First-principles data

Crystal  System  Method  Remark  Result
methylated amorphous SiO2 (a model of SiOCH), with 2.8 Si-CH3 and 1.4 OH per nm²  reaction C4H7O2* + H2 → nPrCOOH + H* at a full inhibitor layer of butanoic acid (bound by nPrCOOH + OH* → C4H7O2* + H2O; 0.7 per nm²), 1.45 nm² cell, gas at 10 Pa  transition-state theory on HSE06-D3(BJ)//r²SCAN+rVV10  r2SCAN+rVV10 missed its lab check on layers' densities and losses; one patch of a glass that a learned potential made; the slab may have a lower form  Arrhenius activation energy Ea with the adsorbed state as initial state, T = 250 °C 1.48 eV; log k (base 10, k in s⁻¹) for the surface reaction from the adsorbed state at 250 °C -4.8; log10 of the reverse rate constant in s⁻¹ at 250 °C 4.4; Arrhenius activation energy for desorption of the gaseous product at 250 °C 0.53 eV; log10 of the rate coefficient for desorption of the gaseous product in s⁻¹ at 250 °C 11.5; log10 of the fraction of impinging molecules that react at 250 °C -16.6
W(110), with half a layer of O in threefold hollows (2×1)  reaction HfCp(NMe2)3 → C11H22HfN3* + H* (by C-H scission, on the surface's metal atoms; HfCp(NMe2)3 = (cyclopentadienyl)tris(dimethylamido)hafnium), 1.13 nm² cell, gas at 10 Pa  transition-state theory on rev-vdW-DF2//r²SCAN+rVV10  this method missed its lab check on sticking probabilities; crowded by its periodic images  Arrhenius activation energy Ea with the adsorbed state as initial state, T = 250 °C 0.79 eV; log10 of the reverse rate constant in s⁻¹ at 250 °C 4.7
amorphous HfO₂ with 6.7 OH per nm² after the reaction O-H* + Ru(EtCp)(dmpd) → O-Ru(EtCp)* + Hdmpd  reaction Ru(EtCp)* + H2 → RuH* + EtCpH, 1.19 nm² cell, gas at 10 Pa  transition-state theory on rev-vdW-DF2//r²SCAN+rVV10  not checked against measurements; from a constrained structure, not a true saddle; one patch of a glass that a learned potential made; the reference surface relaxed to a lower form; with estimated vibrations  Arrhenius activation energy Ea with the adsorbed state as initial state, T = 250 °C 0.63 eV; log k (base 10, k in s⁻¹) for the surface reaction from the adsorbed state at 250 °C 6.8; log10 of the fraction of impinging molecules that react at 250 °C -25.6
clean Cu(111) surface  reaction SiH2(NEt2)2 → C8H21N2Si* + H* (by C-H scission; SiH2(NEt2)2 = bis(diethylamino)silane) at a full inhibitor layer of butanethiol (bound by BuSH → C4H9S* + ½ H2; 6.1 per nm²), less one molecule per cell,, 1.48 nm² cell, gas at 10 Pa  transition-state theory on optB88-vdW//r²SCAN+rVV10  not checked against measurements; an unconfirmed saddle; with estimated vibrations  Arrhenius activation energy Ea with the adsorbed state as initial state, T = 250 °C 2.38 eV; log k (base 10, k in s⁻¹) for the surface reaction from the adsorbed state at 250 °C -10.6; log10 of the reverse rate constant in s⁻¹ at 250 °C 8.5; log10 of the fraction of impinging molecules that react at 250 °C -21.5
bare (100) face of TiN  reaction TiI4 → TiI3* + I* at a full inhibitor layer of aniline (bound by aniline → C6H6N* + ½ H2; 4.5 per nm²), less one molecule per cell,, 1.78 nm² cell, gas at 10 Pa  transition-state theory on optB88-vdW//r²SCAN+rVV10  not checked against measurements; from a constrained structure, not a true saddle; the top may be a constrained point on the way into the layer; with estimated vibrations  Arrhenius activation energy Ea with the adsorbed state as initial state, T = 400 °C 0.71 eV; log k (base 10, k in s⁻¹) for the surface reaction from the adsorbed state at 400 °C 6.8; log10 of the reverse rate constant in s⁻¹ at 400 °C 5.0; log₁₀ of the forward reaction rate per surface site (s⁻¹) at 400 °C, back reaction ignored -1.4
clean Ru(0001) surface  reaction C3H7O* + H2O → iPrOH + OH* at a full inhibitor layer of isopropanol (bound by iPrOH → C3H7O* + ½ H2; 3.8 per nm²), 1.57 nm² cell, gas at 10 Pa  transition-state theory on optB88-vdW//r²SCAN+rVV10  r2SCAN+rVV10 missed its lab check on layers' densities and losses; a lower path may exist; a structure isn't fully relaxed; includes a rearrangement of the surface  Arrhenius activation energy Ea with the adsorbed state as initial state, T = 250 °C 0.62 eV; log k (base 10, k in s⁻¹) for the surface reaction from the adsorbed state at 250 °C 7.3